DFT results

FeIn2AlO6 (iron indium aluminum oxide) (P-6m2) was studied in r2SCAN+U, where its formation energy equals -2.2 eV per atom.
CaBi2Cl2 (calcium bismuth chloride) (P-3m1) was studied in r2SCAN+rVV10, where its formation energy equals -1.6 eV per atom.